N diffusion in the Rh bulk by r²SCAN (remark: this method missed its lab check) → energy of substitutional N above the most favourable N configuration there 1.39 eV, E(N_i) − E(most stable N state there) 0.00 eV
N in bcc Mo (lattice diffusion) by r²SCAN (remark: this method missed its lab check) → energy of substitutional N above the most favourable N configuration there 1.05 eV, E(N_i) − E(most stable N state there) 0.00 eV
N diffusion in bulk hcp Ru by GGA-PBEsol (remark: the same calculation in r2SCAN missed its lab check) → energy of substitutional N above the most favourable N configuration there 1.79 eV, E(N_i) − E(most stable N state there) 0.00 eV